First-principles data

Task: estimate the r2SCAN+rVV10//rev-vdW-DF2 result for an adlayer of AlF on Rh(111) (1.01 nm² cell) (remark: not checked against measurements; the slab's lower magnetic state isn't used).
Answer: mean adsorption energy per adsorbate at 1.0 per nm² (negative values mean binding) -3.70 eV, mean adsorption energy per adsorbate at 7.9 per nm² (negative values mean binding) -4.21 eV, mean adsorption energy per adsorbate at 8.9 per nm² (negative values mean binding) -4.14 eV, mean adsorption energy per adsorbate at 11.9 per nm² (negative values mean binding) -4.08 eV, mean adsorption energy per adsorbate at 13.9 per nm² (negative values mean binding) -3.86 eV and mean adsorption energy per adsorbate at 14.9 per nm² (negative values mean binding) -3.69 eV

Task: estimate the r2SCAN+rVV10//rev-vdW-DF2 result for the (110) facet of CoSi<sub>2</sub>, Co/Si-terminated, with adsorbed NO (slab cell with a surface area of 1.21 nm²) (remark: not checked against measurements).
Answer: mean adsorption energy per adsorbate at 8.2 per nm² (negative values mean binding) -2.19 eV and mean adsorption energy per adsorbate at 9.9 per nm² (negative values mean binding) -2.15 eV

Q: What does RPBE//rev-vdW-DF2 give for the Ru(10-11) surface with adsorbed 1,3-cyclohexadiene (0.93 nm² cell, chd: 1,3-cyclohexadiene) (remark: not checked against measurements; a forced packing, past saturation)?
A: The mean adsorption energy per adsorbate at 4.3 per nm² (negative values mean binding) is 0.97 eV.

Q: What does RPBE//rev-vdW-DF2 give for NO adsorbed on Mo(110) (slab cell with a surface area of 1.12 nm²)?
A: The mean adsorption energy per adsorbate at 0.9 per nm² (negative values mean binding) is -2.97 eV, the mean adsorption energy per adsorbate at 3.6 per nm² (negative values mean binding) is -3.03 eV, the mean adsorption energy per adsorbate at 5.3 per nm² (negative values mean binding) is -2.83 eV, the mean adsorption energy per adsorbate at 7.1 per nm² (negative values mean binding) is -2.56 eV, the mean adsorption energy per adsorbate at 8.9 per nm² (negative values mean binding) is -2.27 eV and the mean adsorption energy per adsorbate at 10.7 per nm² (negative values mean binding) is -2.11 eV.

Q: What does rev-vdW-DF2 give for the CH<sub>3</sub> adlayer on Mo/Si-terminated t-MoSi<sub>2</sub>(110) (slab cell with a surface area of 1.25 nm²) (remark: not checked against measurements; the surface itself rearranges; at best metastable in rev-vdW-DF2; a forced packing, past saturation)?
A: The mean adsorption energy per adsorbate at 12.8 per nm² (negative values mean binding) is -1.17 eV.

Task: estimate the rev-vdW-DF2 result for NH<sub>3</sub> adsorbed on Ir(111) (slab cell with a surface area of 1.03 nm²).
Answer: mean adsorption energy per adsorbate at 1.0 per nm² (negative values mean binding) -1.30 eV, mean adsorption energy per adsorbate at 1.9 per nm² (negative values mean binding) -1.20 eV, mean adsorption energy per adsorbate at 2.9 per nm² (negative values mean binding) -1.11 eV, mean adsorption energy per adsorbate at 3.9 per nm² (negative values mean binding) -1.04 eV, mean adsorption energy per adsorbate at 4.8 per nm² (negative values mean binding) -0.88 eV and mean adsorption energy per adsorbate at 5.8 per nm² (negative values mean binding) -0.79 eV